Computed values

Calculations on La(Ca) (site 1 of 2) in Ca4SmB3O10 (Cm, #8) (1 of 8 replaced) with SevenNet-0 (machine-learned potential) yield a ΔE$_{sub}$ of -0.29 eV.

With mBEEF, we obtain for a Pb dopant on a Si site ($\mathrm{Pb_{Si}}$) in β-zirconium monosilicide (1 out of 12) (remark: doubtful: it includes the strain energy of another functional's geometry) a ΔE$_{sub}$ of 2.31 eV.

With r2SCAN, we obtain for a Cu dopant on an Au site ($\mathrm{Cu_{Au}}$) in tetragonal Co$_2$AuS$_4$ (I4$_1$/amd) (1 out of 4) a ΔE$_{sub}$ of -0.83 eV.

Calculations on Pd substituting for Ag in CoNiAgCu (Pmm2) (1 in 8) with PBEsol yield a ΔE$_{sub}$ of -0.66 eV.

Calculations on a Mg dopant on an In site ($\mathrm{Mg_{In}}$) in monoclinic InAt$_3$ (C2/m) (1 out of 8) with PET-MAD-S 1.6 (machine-learned potential) (remark: doubtful: it includes the strain energy of another functional's geometry) yield a ΔE$_{sub}$ of -1.12 eV.

Calculations on a Bi dopant on a W site ($\mathrm{Bi_{W}}$) (site 1 of 2) in triclinic NbW$_2$MoS$_8$ (P1) (1 out of 6) with HSE06+D3(BJ) (remark: doubtful: it includes the strain energy of another functional's geometry) yield a ΔE$_{sub}$ of 5.19 eV.

Calculations on an I dopant on a S site ($\mathrm{I_{S}}$) in chalcopyrite copper indium sulfide (1 out of 16) with r2SCAN yield a ΔE$_{sub}$ of 1.81 eV.

With r2SCAN, we obtain for a Bi dopant on a Se site ($\mathrm{Bi_{Se}}$) (next to 1 Y) in monoclinic Ba$_2$YInSe$_5$ (P2$_1$) (1 out of 20) a ΔE$_{sub}$ of 3.56 eV.

Calculations on Cd substituting for Mg (next to 4 Pt and 4 Rh) in Mg3RhPt2 (P-3m1) (1 in 24) with LDA (remark: doubtful: it includes the strain energy of another functional's geometry) yield a ΔE$_{sub}$ of 1.03 eV.

Calculations on Sc substituting for Ti (14-fold site) in Ti10Sn7 (P-31m) (1 in 20) with r2SCAN yield a ΔE$_{sub}$ of -0.10 eV.

With HSE06, we obtain for a Bi dopant on a Te site ($\mathrm{Bi_{Te}}$) in trigonal Cs$_2$TeO$_3$ (cesium tellurite) (P3) (1 out of 6) (remark: doubtful: it includes the strain energy of another functional's geometry) a ΔE$_{sub}$ of 2.55 eV.

Calculations on Hf(Sc) in MgLaSc2Pd4 (R-3m, #166) (1 of 8 replaced) with HSE06 yield a ΔE$_{sub}$ of 0.63 eV.

With r2SCAN, we obtain for an I dopant on a Te site ($\mathrm{I_{Te}}$) in WC-type zirconium monotelluride (1 out of 18) a ΔE$_{sub}$ of 1.36 eV.

With r2SCAN, we obtain for a Pb dopant on a Mg site ($\mathrm{Pb_{Mg}}$) in tetragonal Mg$_2$Sc$_3$Cu (P4/mmm) (1 out of 8) (remark: doubtful) a ΔE$_{sub}$ of -1.26 eV.

With r2SCAN, we obtain for Cu substituting for Mg in Li2Mg2BiAs (P-4m2) (1 in 8) a ΔE$_{sub}$ of 1.87 eV.

With PET-OMat-S+D3(BJ) (machine-learned potential), we obtain for Au substituting for Si in 3C-SiC (F-43m) (1 in 27) a ΔE$_{sub}$ of 6.36 eV.

With r²SCAN+SOC, we obtain for As substituting for P in Pd2SnP (Pnma) (1 in 8) (remark: doubtful: it includes the strain energy of another functional's geometry) a ΔE$_{sub}$ of 0.06 eV.

Calculations on a Mo dopant on an Al site ($\mathrm{Mo_{Al}}$) in B2 IrAl (1 out of 16) with PBEsol yield a ΔE$_{sub}$ of 3.79 eV.

Calculations on Pb substituting for Si in ThSi2-type YSi2 (I41/amd) (1 in 20) with PBEsol yield a ΔE$_{sub}$ of 1.71 eV.

With PBEsol, we obtain for a Nb dopant on a Cu site ($\mathrm{Nb_{Cu}}$) in chalcopyrite copper aluminum telluride (1 out of 8) (remark: doubtful) a ΔE$_{sub}$ of 3.10 eV.

Calculations on a Pb dopant on a Ti site ($\mathrm{Pb_{Ti}}$) in tistarite (titanium sesquioxide) (1 out of 16) with PBEsol yield a ΔE$_{sub}$ of 5.64 eV.

Calculations on S substituting for O (4-fold site) in bridgmanite (MgSiO3) (Pnma) (1 in 24) with HSE06 yield a ΔE$_{sub}$ of 6.47 eV.

Calculations on a Pt dopant on a Zr site ($\mathrm{Pt_{Zr}}$) in cubic zirconium vanadate (Pa-3) (1 out of 4) with r²SCAN+D3(BJ) yield a ΔE$_{sub}$ of 10.30 eV.

Calculations on a P dopant on a Se site ($\mathrm{P_{Se}}$) in 2H-niobium diselenide (1 out of 36) with HSE06+D3(BJ) (remark: doubtful: the cells may differ in a second way, such as a distortion that only some of them made, so their differences needn't come from the stated change) yield a ΔE$_{sub}$ of 0.56 eV.

Calculations on As substituting for Si in FeSi (Pm-3m) (1 in 16) with LDA (remark: doubtful: it includes the strain energy of another functional's geometry) yield a ΔE$_{sub}$ of 2.07 eV.

With LDA, we obtain for a Pt dopant on a Ni site ($\mathrm{Pt_{Ni}}$) in tetragonal NiZrGeAs (P4/nmm) (1 out of 8) (remark: doubtful: it includes the strain energy of another functional's geometry) a ΔE$_{sub}$ of 0.61 eV.

Calculations on Zr substituting for Ti (site 2 of 2) in Ti4SnPN2 (P-6m2) (1 in 16) with vdW-DF3-opt1 yield a ΔE$_{sub}$ of 0.15 eV.

Calculations on a Ca dopant on a Sb site ($\mathrm{Ca_{Sb}}$) (3-fold site) in monoclinic Sb$_2$AsS$_2$ (C2/m) (1 out of 12) with vdW-DF2 yield a ΔE$_{sub}$ of -2.30 eV.

Calculations on Al substituting for Zn (site 1 of 2) in MgCd4Zn2Te7 (Imm2) (1 in 4) with HSE06 (remark: doubtful: the cell isn't fully relaxed) yield a ΔE$_{sub}$ of 1.31 eV.

Calculations on a Bi dopant on a Ge site ($\mathrm{Bi_{Ge}}$) (site 4 of 9) in monoclinic SnGe$_9$Si$_2$ (Cm) (1 out of 27) with AM05 (remark: doubtful: it includes the strain energy of another functional's geometry) yield a ΔE$_{sub}$ of 1.21 eV.

Calculations on a Cu dopant on a Zn site ($\mathrm{Cu_{Zn}}$) in rhombohedral CdZnTe$_2$ (R3m) (1 out of 7) with OFR2 (remark: doubtful: it includes the strain energy of another functional's geometry) yield a ΔE$_{sub}$ of 1.21 eV.

Calculations on an Ag dopant on a Zn site ($\mathrm{Ag_{Zn}}$) (site 5 of 7) in triclinic MgHfZn$_{11}$ (P-1) (1 out of 22) with r2SCAN yield a ΔE$_{sub}$ of 0.14 eV.